Computed values

HfZrW2S8 in C2/m | r2SCAN+rVV10 | density of states within about 0.4 eV of the Fermi level: 0.465 states/eV per atom
MgVPCl in P4/mmm | DFT (PBE) (remark: doubtful) | density of states within about 0.4 eV of the Fermi level: 0.676 states/eV per atom
La11Ni4In9 in Cmmm, +1.12% shear strain between [001] and [010] | DFT (PBEsol) | density of states within about 0.4 eV of the Fermi level: 0.737 states/eV per atom | energy relative to the unstrained cell: 0.395 meV/atom | shear stress: 0.432 GPa
WNb3Te8 in Imm2 | DFT-LDA (remark: doubtful) | density of states within about 0.4 eV of the Fermi level: 0.640 states/eV per atom
Al3O4 in Fd-3m | DFT (PBE) (remark: doubtful) | density of states within about 0.4 eV of the Fermi level: 0.234 states/eV per atom
Fe3Co3S8 in R-3m, +3% biaxial strain parallel to (0001) | WC | density of states within about 0.4 eV of the Fermi level: 0.934 states/eV per atom | spin polarisation near the Fermi level: -29.46 % | largest spin moment on one atom: 1.442 μB
InB5P6 in P-62m | DFT-LDA (remark: doubtful) | density of states within about 0.4 eV of the Fermi level: 0.069 states/eV per atom
MgAg2 in P63/mmc | optB88-vdW | density of states within about 0.4 eV of the Fermi level: 0.370 states/eV per atom | energy relative to the C2/m structure: 55.24 meV/atom
La3Fe2AlO9 in Cmmm | LAK | density of states within about 0.4 eV of the Fermi level: 0.132 states/eV per atom | spin polarisation near the Fermi level: -16.65 % | largest spin moment on one atom: 4.115 μB
LiMg6MnO8 in P4/mmm | DFT (PBEsol) | density of states within about 0.4 eV of the Fermi level: 0.046 states/eV per atom | largest spin moment on one atom: 3.165 μB
Cd2Os2O7 in Fd-3m | DFT (PBEsol) | density of states within about 0.4 eV of the Fermi level: 0.539 states/eV per atom
ZrPbTe4 in Cmc2_1 | vdW-DF-C09 | density of states within about 0.4 eV of the Fermi level: 0.194 states/eV per atom
La2NiAl8 in P4/mmm, +1.12% shear strain between [001] and [110] | DFT (PBEsol) | density of states within about 0.4 eV of the Fermi level: 0.397 states/eV per atom
Mo6PtAl in P-4m2, ε_[100] = -1.5%, uniaxial | DFT (PBE) | density of states within about 0.4 eV of the Fermi level: 0.731 states/eV per atom
WTe2 in Pmn21, -2.4% biaxial strain in the (001) plane | DFT-LDA | density of states within about 0.4 eV of the Fermi level: 0.256 states/eV per atom
Sn2CuO3 in P4/nmm | r2SCAN+rVV10 | density of states within about 0.4 eV of the Fermi level: 0.196 states/eV per atom
WSn3Se3Te5 in P3m1 | r2SCAN+rVV10 | density of states within about 0.4 eV of the Fermi level: 0.484 states/eV per atom
Pb7SiC8 in P3m1 | rSCAN | density of states within about 0.4 eV of the Fermi level: 0.202 states/eV per atom
NbMoSi4 in Cmme | DFT (PBEsol) | density of states within about 0.4 eV of the Fermi level: 0.281 states/eV per atom
hexagonal Mo5Si3, ε_[0001] = -3%, uniaxial | rSCAN | density of states within about 0.4 eV of the Fermi level: 0.737 states/eV per atom
In3Li5O4 in Cm | DFT (PBE) (remark: doubtful) | density of states within about 0.4 eV of the Fermi level: 0.104 states/eV per atom
Cu2SbCl in P3m1 | PBE+D3(BJ) | density of states within about 0.4 eV of the Fermi level: 0.383 states/eV per atom
W3Mo in C2/m, ordered R-3m structure | DFT (PBEsol) | density of states within about 0.4 eV of the Fermi level: 0.525 states/eV per atom | energy relative to the P2/m order: -0.191 meV/atom
ScMnNi2P2 in Pmn2_1, +3% equibiaxial strain in (001), other strain components zero | DFT (PBEsol) | density of states within about 0.4 eV of the Fermi level: 0.535 states/eV per atom | spin polarisation near the Fermi level: 8.13 % | largest spin moment on one atom: 3.361 μB | energy relative to the unstrained cell: 19.23 meV/atom | mean in-plane stress, positive in tension: 7.992 GPa
BaSrPt10 in P6/mmm | LAK | density of states within about 0.4 eV of the Fermi level: 0.705 states/eV per atom
filled skutterudite LaFe4P12, +2.25% biaxial strain parallel to (001) | r2SCAN+rVV10 (remark: doubtful) | density of states within about 0.4 eV of the Fermi level: 0.297 states/eV per atom
Cu2PBr in P-6m2 | r2SCAN+rVV10 | density of states within about 0.4 eV of the Fermi level: 0.335 states/eV per atom
RhIr3O8 in Cmmm | DFT (PBEsol) | density of states within about 0.4 eV of the Fermi level: 0.479 states/eV per atom
W2V2Ge3Si5 in Pm | DFT-LDA | density of states within about 0.4 eV of the Fermi level: 0.324 states/eV per atom
skutterudite EuOs4Sb12, [111] axis strained by +3%, remaining dimensions unchanged | DFT (PBE) (remark: doubtful) | density of states within about 0.4 eV of the Fermi level: 0.575 states/eV per atom | spin polarisation near the Fermi level: 27.87 %
TaTiCo6Al4 in Pmm2, -1.5% biaxial strain parallel to (001) | DFT (PBE) | density of states within about 0.4 eV of the Fermi level: 0.539 states/eV per atom | spin polarisation near the Fermi level: 25.57 % | largest spin moment on one atom: 0.606 μB | energy relative to the unstrained cell: 4.986 meV/atom | mean in-plane stress, positive in tension: -4.064 GPa
TiSn3Te8 in R-3m | r2SCAN meta-GGA | density of states within about 0.4 eV of the Fermi level: 0.648 states/eV per atom